Simulation summary

With r2SCAN, we obtain for the Σ39 (111) twist grain boundary in fcc Ir a minimum Ir-Ir distance of 2.54 Å.